| formula | symmetry | case | method | remark | result |
|---|---|---|---|---|---|
| gas-phase reaction Al(N(CH3)2)2F → Al(N(CH3)2)2 + F | - | - | a collision-limit estimate on ωB97M-V//PBE0-D3(BJ) with Lindemann falloff | not checked against measurements | log₁₀ k_ub (s⁻¹), upper bound at T = 300 °C and p(N2) = 100 Pa -44.0 |
| H interstitial in amorphous InGaZnO4 (cooling rate 3 K/ps) | - | 168-atom supercell, sample 6 | DD-PBE0 | a learned potential made the glass; the activation energy is too high, to judge by measurements | long-range diffusion barrier relative to the most stable site, q = +1 1.66 eV |
| the reaction CH2OH* → HCHO* + H* on Si-terminated C54-TiSi2(111) | - | - | RPBE//rev-vdW-DF2 | - | forward barrier E_a,fwd, referenced to the adsorbed reactant 0.80 eV |
| β-Si3N4(0001) surface with 6.0 F atoms and 6.0 NH groups per nm² | - | etch step (*N)2(*NH)SiF + HCl(g) → (*N)2SiClF···*NH2 (HCl adding across the Si-N back bond (to *NH)), lateral cell size: 1.50 nm² | r²SCAN+rVV10 | so low a frequency is only rough | ν_imag(TS) (lower bound) 140 1/cm |
| TaAl3 | I4/mmm | slip by [1-10] on (112), between atomic planes 2.29 Å apart | PBEsol on r²SCAN geometries | not checked against measurements | γ_us (normal relaxation only) 1083 mJ/m² |
| amorphous In-Zn oxide (In:Zn = 5:1) | - | H on metal at interstitial H (charge -1) | LAK on r²SCAN geometries | such values missed their lab check, which had only other elements; a learned potential made the glass; some sites include a lasting rearrangement of the glass; most sites probably have a lower form | magnitude of the ²H NQCC C_Q, 8-site average 0.048 MHz; min. absolute ²H QCC (C_Q, 8 sites) 0.028 MHz; ²H quadrupole coupling e²qQ/h (C_Q), largest magnitude among 8 sites 0.074 MHz; ²H C_Q magnitude std. dev. (1σ, 8 sites) 0.013 MHz |
| fluorinated α-Al2O3(0001), with 5.1 terminal F and 5.1 bridging F per nm² | - | surface Al atom (bonded to 2 F and 2 O; 1.6 Å below the surface's top heavy atom; one of 7 alike) | PBEsol ΔSCF on r²SCAN+rVV10 geometries | its lab check passed, but had no case like this; its calibration, in a metal, may not carry over | vacuum-referenced Al 2p3/2 core-level binding energy calibrated against one experimental peak 82.52 eV |
| gas-phase DI channel e⁻ + CO2 → 2e⁻ + CO⁺ + O | - | - | B2GP-PLYP-D3(BJ)//ωB97X-D3(BJ) | not checked against measurements | reaction threshold energy from thermochemistry at 0 K 19.51 eV |
| Cu native-oxide surrogate, Cu2O(100) with 5.6 bridging OH per square nanometer | - | dicarbonyl(methylcyclopentadienyl)(nitrosyl)molybdenum adsorbed, 1.43 nm² periodic slab model | transition-state theory on r²SCAN+rVV10 | not checked against measurements | Arrhenius E_des for intact molecular desorption at 250 °C 0.80 eV; log10 of the pre-exponential factor for molecular desorption in s⁻¹ at 250 °C 18.0; decadic logarithm of the molecular desorption rate constant in s⁻¹ at 150 °C 8.5; decadic logarithm of the molecular desorption rate constant in s⁻¹ at 250 °C 10.3; decadic logarithm of the molecular desorption rate constant in s⁻¹ at 350 °C 11.6; decadic logarithm of the molecular desorption rate constant in s⁻¹ at 450 °C 12.4 |
| Si-I | - | defect pair of substitutional Ga and substitutional Ga, charge -1, spin 1/2, about D3d symmetry, nucleus: Si with 4 Si at 2.36 Å, 4.39 Å from the atom with the most spin, mean of 6 alike | DD-PBE0 on HSE06 geometries | - | Voronoi spin population of the atom 0.000 electrons |
| gas-phase fragmentation of the MoOCl4⁻ anion to MoOCl3⁻ and atomic chlorine | - | - | ωB97M-V//ωB97X-D3(BJ) | not checked against measurements; unsure, as CCSD(T) disagrees | E_diss at 0 K 3.23 eV |
| amorphous SiO2 with 4.1 Si-CH3 per nm² | - | C atom (in a molecule with no bond to the surface; bonded to 2 H, N and C; one of 4 alike) of intact adsorbed SiH2(NEt2)2, coverage 0.69 per nm² | PBEsol ΔSCF on r²SCAN+rVV10 geometries | not checked against measurements; one small patch, and a learned potential made the glass | core-level C 1s binding-energy shift (relative to C bonded to 2 H, N and C in gaseous SiH2(NEt2)2) -1.17 eV |
| Mo adatom on free-standing monolayer 2H-MoTe2 | - | - | r²SCAN+rVV10 | the same atoms are lower as another defect; not checked against measurements | zero-charge defect formation energy, bcc molybdenum metal reservoir 4.94 eV; formation energy in charge state 0 with the chemical potentials at the Mo-rich limit 4.94 eV; formation energy in charge state 0 with the chemical potentials at the Te-rich limit 5.61 eV |
| the gas-phase dissociative ionization e⁻ + AlH2(CF3) → AlH2⁺ + CF3 + 2 e⁻ | - | - | r²SCAN-D4//ωB97X-D3(BJ) | not checked against measurements | reaction threshold energy from thermochemistry at 0 K 10.37 eV |
| HCN* decomposition to CH* + N* on the N termination of ε-TaN(10-11) | - | - | harmonic transition-state theory on r²SCAN+rVV10//rev-vdW-DF2 | the same calculation in rev-vdW-DF2 missed its lab check on barriers; the barrier may be too low, as DFT didn't follow the whole path | log10 of the forward rate coefficient in s⁻¹ at 200 °C -9.7; log10 of the forward rate coefficient in s⁻¹ at 300 °C -5.6; log10 of the forward rate coefficient in s⁻¹ at 400 °C -2.8; base-10 logarithm of the per-site reverse rate constant in s⁻¹ at 300 °C and unit coverages -10.1; log10 of the reactive sticking coefficient at 300 °C 0.0 |
| bare Co(0001) versus methylated amorphous SiO2 (a model of SiOCH), with 2.8 Si-CH3 and 1.4 OH per nm² | - | initial uptake of bis(ethylcyclopentadienyl)ruthenium after the inhibitor 3-hexyne (100 Pa; a layer with a one-molecule gap in each cell wherever it stays), precursor at 10 Pa | transition-state theory on optB88-vdW//r²SCAN+rVV10 (no better than guessing on published processes) | r2SCAN+rVV10 missed its lab check on sticking probabilities; first steps on ideal surfaces, not a film's selectivity; one patch of a glass that a learned potential made; the limits are for a further step that takes 1 s or no time; the slab may have a lower form; this approach missed its lab check on selectivity; uptake on Co(0001) is rough; uptake on SiOCH may be too high | lower limit of log10 of the uptake-rate ratio Co(0001)/SiOCH at 150 °C 9.3; upper bound on log10 of the uptake-rate ratio, Co(0001) to SiOCH, at 150 °C 13.0 |
| formation of CH3* and SiI* from SiICH3* on (10-11)-oriented hexagonal MoSi2 with a terminating Si layer | - | - | rev-vdW-DF2 | - | r(C···Si) of the scissile bond in the transition structure 2.21 Å; modulus of the imaginary harmonic frequency of the transition structure on a rigid slab 236 1/cm; q_Bader(ads) at the TS -0.31 e; ZPVE correction to the forward barrier height -0.04 eV |
| polar o-Hf0.5Zr0.5O2 with 25% of the cations replaced by Ce | - | unstressed, one Hf12Zr12Ce8O64 special quasi-random structure, single-domain, long axis labelled 1, positive 3 along the polarization relative to the fluorite parent phase | DFT-PBEsol | not checked against measurements | piezo coefficient d31 0.5 pm/V; piezo coefficient d32 -1.7 pm/V; piezo coefficient d15 -0.2 pm/V; piezo coefficient d24 11.0 pm/V |
| HfO2 (polar orthorhombic, Pca2_1) with Ce on 6.25% of cation sites, dopants filling adjacent cation planes in turn, the planes perpendicular to the orthorhombic c axis of the polar phase | - | no applied stress, Hf30Ce2O64 model cell, single-domain crystal, axis convention: 1 the longest axis, 3 parallel to P on the fluorite-referenced branch | DFT (LDA) | not checked against measurements | piezo coefficient d33 -3.0 pm/V; piezo coefficient d31 -1.2 pm/V; piezo coefficient d32 -1.9 pm/V; piezo coefficient d15 -1.2 pm/V; piezo coefficient d24 7.6 pm/V; d33,f (clamped film, along c) -4.14 pm/V |
| N vacancy close to the Si3N4/Al0.25Ga0.75N interface for the two polar orientations of Al0.25Ga0.75N | - | 2.3 Å into amorphous Si3N4 from interface 2 (N face, (000-1), of Al0.25Ga0.75N), site bonded to 3 Si | TASK | one site in one model; a metastable level in HSE06; the glass itself may hold the carrier; a nearby site is lower; a lower state of another sort isn't counted; the defect moves or rebonds away from this site; the same calculation in HSE06 missed its lab check | ε(+1/0) − E_VBM, Al0.25Ga0.75N 2.74 eV |
| formation of [Sn(C6H5N3)(H2O)3]²⁺ from [Sn(H2O)5]²⁺ and C6H5N3 with release of 2 H2O in aqueous solution | - | ligand, in any protonation state: benzotriazole | ωB97M-V/SMD//B3LYP-D4 with no outer waters | this method missed its lab check; the method's mean absolute error on like measurements is 8.1 log units | common logarithm of the equilibrium binding constant at 25 °C -0.6; standard Gibbs free energy of reaction at 25 °C 3.6 kJ/mol |
| 4H-SiC | - | Tc at the Si position, h configuration on the Si sublattice, M(q = 0) = 1 μ_B, M(q = -1) = 0 μ_B | DD-r²SCAN + one-dimensional multiphonon theory with HSE06 coupling | other routes probably dominate; such values missed their lab check badly, and real capture can be far faster | electron capture cross section by direct multiphonon emission at 300 K for the defect in charge state 0 3.5e-19 cm² |
| bare TiN(100) | - | ordered monolayer of the carboxylic acid C13H10O2 (R-COOH → RCOO* + ½ H2, R = biphenyl-4-yl), 3.2 molecules per nm², 2 per cell | rev-vdW-DF2 | this kind of calculation missed its lab check; such tilts were far too large | mean chain tilt from the substrate normal 45 degrees |
| free-standing (210) slab of antipolar orthorhombic (Pbca) Hf0.5Zr0.5O2 with 8 cation layers | - | indexed with a = 10.0 Å, b = 5.2 Å, c = 5.1 Å, alternating Hf/Zr layers, no adsorbates | r²SCAN+rVV10 | not checked against measurements | effective coordination number in cation layer 7, counted from the surface with the higher vacuum level 6.7; effective coordination number in cation layer 8, counted from the surface with the higher vacuum level 5.3 |
| P63mc phase of ZnO incorporating 1.2×10²¹ Ti atoms per cm³ in place of 2.78% of its Zn atoms | - | neutral dopants in a periodic supercell, undoped r2SCAN lattice parameters, without SOC | LAK on r²SCAN geometries | not checked against measurements; one dopant per cell can't show mixed charge states | free electrons per dopant 2 |
| decomposition of adsorbed CHCHCCO to adsorbed C2H2 and adsorbed CCO on the Cu(111) surface | - | - | RPBE//rev-vdW-DF2 | not checked against measurements | reaction energy for separately adsorbed reactants and products 0.19 eV |
| amorphous HfO2 with 6.7 OH per nm² | - | surface O atom (bonded to 2 Hf, and to Al of the adsorbate; 1.0 Å below the adsorbate-free surface's top heavy atom) beside the adsorbed product of the step O-H* + AlEt3 → O-AlEt2* + C2H6, coverage 0.84 per nm² | PBEsol ΔSCF on r²SCAN+rVV10 geometries | its lab check passed, but had no case like this; one small patch, and a learned potential made the glass; the product may have lower forms | oxygen 1s ionisation energy referred to the adsorbate-free surface's vacuum level after calibration against a single measured line 534.85 eV; O 1s relative binding energy (substrate line set to zero) 0.34 eV |
| N_O defect in a-In-Ga-Zn-O with a cation ratio of In:Ga:Zn = 2:3:1 | - | in place of an O atom that was bonded to two Ga (1.95, 2.12 Å) and two In (2.13, 2.30 Å) | DFT-HSE06 | a learned potential made the glass; not checked against measurements, and a related check on crystals missed; a single hole may be bound too weakly; one site in one model | (+1/0) level's depth below the conduction band minimum 0.76 eV; (0/-1) level's depth below the conduction band minimum 1.21 eV; (+1/0) level relative to the valence band maximum 1.74 eV; (0/-1) level relative to the valence band maximum 1.29 eV |
| glassy In2O3 | - | O atom (bonded to 4 In at 2.11 to 2.44 Å), pristine, quenched model 4 | r²SCAN with semicore states | such values missed their lab check; a learned potential made the glass | ¹⁷O quadrupole coupling constant (C_Q) -2.85 MHz |
| [Sn(H2O)5]²⁺ + C3H3N2⁻ = [Sn(C3H4N2)(OH)(H2O)2]⁺ + 2 H2O (aqueous) | - | ligand, in any protonation state: pyrazole | r²SCAN-D4/SMD//B3LYP-D4 with no outer waters | the same calculation in ωB97M-V/SMD missed its lab check; the method's mean absolute error on like measurements is 8.8 log units | common logarithm of the equilibrium binding constant at 25 °C 22.8 |
| an extra Mo atom in amorphous In2O3 | - | charge 0, mean over cells' lowest sites | DFT-r2SCAN | not checked against measurements; a learned potential made the glass; charge or spin leaves the guest in some cells | solution energy with respect to elemental bulk Mo -0.12 eV; solution energy relative to an isolated Mo atom -5.73 eV |
| CH2CHCCH2O* dissociation to CHCHCCH2O* + H* at the (10-11) surface of ruthenium | - | - | optB88-vdW//rev-vdW-DF2 | the same calculation in rev-vdW-DF2 missed its lab check | forward barrier E_a,fwd, referenced to the adsorbed reactant 0.31 eV |